[WC] CuYSrS₂Se in Cmcm, orthorhombic: direction-averaged hole mass mh (harmonic mean) = 0.546 m_0
[LAK] ordered TiSi₀.₅Ge₀.₅ in Pmmm, orthorhombic: DOS near EF (about ±0.2 eV) = 0.515 states/eV per atom, mean magnitude of the group velocity on the Fermi surface = 4.054 10⁵ m/s